Compound & Symmetry & experimental value & Functional & Result \\
\hline
Ti3Sn intermetallic & Cmcm & Ti3Sn (P63/mmc): density = 6 g/cm³ & PBEsol & crystal density 6.28 g/cm^3; signed distance to the hull of all other phases (positive above) -37 meV per atom; total DOS at the Fermi energy 0.88 per eV per atom \\
Ag2HgGeS4 & I-42m & - & r2SCAN+rVV10 & calculated band gap E_g 0.54 eV \\
calcium indium oxide Ca3In4O9 & Cmm2 & - & r2SCAN & volume per atom 15.5 Å3/atom \\
dysprosium copper germanide DyCuGe & P63mc & - & r2SCAN & modulus of rigidity 56 GPa; elastic modulus 140 GPa \\